Simulation summary

Compound & Case & Functional & Remark & Activation energy from the adsorbed reactant [eV] \\
\hline
NCCN* → CCN* + N* on Ru(0001) & - & RPBE//rev-vdW-DF2 & - & 0.48 \\
SiH₄* → SiH₃* + H* on Mo(110) already carrying 2.9 × 10¹⁴ (CH₃)₃CN/cm² & in-plane cell area 1.75 nm² & r2SCAN+rVV10//rev-vdW-DF2 & the same calculation in rev-vdW-DF2 missed its lab check on clean surfaces' barriers; it may split as it lands & 0.18 \\
surface reaction cyclo[CCCH₂CH₂CH(O)CHCH₂CH₂](ads) → cyclo[CCCH₂CH₂CCH(O)CH₂CH₂](ads) + H(ads) on Ir(211) & - & rev-vdW-DF2 & this method missed its lab check & 0.85 \\
reaction Al(hfac)(CH3)* → Al(CH3)* + hfac* on Rh(211) & hfac: hexafluoroacetylacetonate & r2SCAN+rVV10//rev-vdW-DF2 & the same calculation in rev-vdW-DF2 missed its lab check; the slab's lower magnetic state isn't used & 1.44 \\